formula; space group; functional; calculated VBM–CBM gap [eV]
Be₂YN₂Cl; P6̄m2; GGA-PBE; 1.1